Calculated properties

hybrid DFT (HSE06) gives SnZnS₂ in P6₃mc, #186 (using the SnZnSe₂ cell parameters) a computed bandgap energy of 1.60 eV. MACE-MPA-0+D3(BJ) (machine-learned potential) gives C₆H₂B₂Cl₂O₄ in P1̄, #2 (under 6 GPa pressure) (remark: without LO-TO splitting) a highest phonon wavenumber at q = 0 (without LO–TO splitting) of 3306 1/cm. DFT (r2SCAN) gives BaCu₄P₂ in R3̄m, #166 (under biaxial strain of -3% in the (0001) plane) an atomic volume of 16.0 Å^3/atom. MS-PBEl predicts that YScAu₂Ge₂ in P3m1, #156 has a formation energy from the elements of -0.92 eV atom⁻¹.